DFT results

When a neutral P vacancy (site 3 of 4) in InAl2P3 (R3) (48-atom cell) is calculated with DFT-PBEsol, the net magnetic moment of the simulation cell (spin only) is 1 μ_B and the largest local spin magnetic moment μ_spin is 0.065 μ_B.